Computed values

Compound & Symmetry & Theory & Formation energy per atom [eV/atom] & observed \\
\hline
Hf1 Mn4 Zr1 & No. 186 & r2SCAN meta-GGA & -0.18 & - \\
CaLaRh4Sn2 & P-6m2 & r2SCAN meta-GGA & -0.65 & - \\
Bi1 Mg2 Na3 O6 & No. 12 & r2SCAN meta-GGA & -2.02 & - \\
LaRu2RhGa4 & R-3m & r2SCAN meta-GGA & -0.53 & - \\
Co4 Ta1 Zn3 & No. 139 & r2SCAN meta-GGA & -0.07 & - \\
Al1 As1 Mg1 O5 & No. 15 & r2SCAN meta-GGA & -2.39 & - \\
Ba2 Bi1 In3 Pd4 & No. 115 & r2SCAN meta-GGA & -0.68 & - \\
Ca1 Cu1 La1 S2 Se1 & No. 63 & r2SCAN meta-GGA & -1.85 & - \\
Ba2 In3 Pd1 & No. 8 & r2SCAN meta-GGA & -0.63 & - \\
Ga3 La2 P1 Pt4 & No. 115 & r2SCAN meta-GGA & -1.08 & - \\
F6 Pt1 Rh1 & No. 5 & r2SCAN meta-GGA & -1.54 & - \\
Cu4 Y1 Zr1 & No. 123 & r2SCAN meta-GGA & -0.13 & - \\
Cs1 K1 Li4 Sb2 & No. 25 & r2SCAN+rVV10 & -0.68 & - \\
BaSrIn2 & Pmm2 & r2SCAN meta-GGA & -0.53 & - \\
Na8P8O24·6H2O & No. 2 & r2SCAN meta-GGA & -1.98 & - \\
Co1 Ir4 Rh1 & No. 36 & r2SCAN meta-GGA & 0.03 & - \\
Mg1 Mn4 Nb4 O24 Ta4 & No. 3 & r2SCAN+U & -2.85 & - \\
NiIr5S8 & F-43m & r2SCAN meta-GGA & -0.41 & - \\
I8 K1 Rb4 Tl3 & No. 166 & r2SCAN+rVV10 & -1.32 & - \\
Ag1 As1 Ba1 S3 & No. 12 & r2SCAN+rVV10 & -0.95 & - \\
Zr11Rh4In9 & Cmmm & r2SCAN meta-GGA & -0.60 & - \\
MgNb5O8 & P4/m & r2SCAN meta-GGA & -2.38 & - \\
S1 Sb3 Y4 & No. 65 & r2SCAN+rVV10 & -1.59 & - \\
In1 La5 Ru2 & No. 140 & r2SCAN meta-GGA & -0.40 & - \\
Cl1 La4 P2 Se1 & No. 10 & r2SCAN+rVV10 & -2.07 & - \\
Co1 Cu2 La1 O7 Ra2 & No. 47 & r2SCAN+U & -2.09 & - \\
S6 Sb2 Sc1 Tl3 & No. 12 & r2SCAN+rVV10 & -0.79 & - \\
α-MoB2 & P6/mmm & r2SCAN meta-GGA & -0.27 & formation enthalpy = -0.332 eV/atom (hexagonal, 298 K) \\
Ac1 Ge1 Li1 Pd2 & No. 119 & r2SCAN meta-GGA & -0.74 & - \\
Ba2La2Cu2Ti2O11 & P4/mmm & r2SCAN+U & -2.99 & - \\
H1 O3 Ta1 & No. 1 & r2SCAN meta-GGA & -2.46 & - \\
In3 Ni1 Sn2 Y3 & No. 189 & r2SCAN meta-GGA & -0.64 & - \\